1. sodium indium gallium sulfide Na2InGaS4 [#82]: r2SCAN reciprocal of the direction-averaged inverse hole effective mass 0.709 m_e
2. rubidium silver chloride RbAgCl2 [#129]: LDA reciprocal of the direction-averaged inverse hole effective mass 1.437 m_e
3. cesium rubidium magnesium bromide CsRb2MgBr5 [#71]: PBEsol+D3(BJ) (remark: doubtful) reciprocal of the direction-averaged inverse hole effective mass 2.169 m_e
4. BaCdCO3F2 [#176]: PBEsol reciprocal of the direction-averaged inverse hole effective mass 2.413 m_e, Voigt–Reuss–Hill shear modulus 26.95 GPa, aggregate Young's modulus Y (VRH) 70.65 GPa, second-order elastic constant C11 125.5 GPa, second-order elastic constant C12 74.41 GPa
5. ordered Ba0.5Sr0.5C2 [#2]: PBEsol (remark: doubtful) reciprocal of the direction-averaged inverse hole effective mass 3.379 m_e
6. thallium lithium iridium chloride Tl2LiIrCl6 [#87]: optB88-vdW reciprocal of the direction-averaged inverse hole effective mass 1.523 m_e
7. MgCu2InGaS5 [#8]: r²SCAN+D3(BJ) reciprocal of the direction-averaged inverse hole effective mass 0.544 m_e
8. GeSi7C8 [R3m]: GFN1-xTB (tight binding) reciprocal of the direction-averaged inverse hole effective mass 0.979 m_e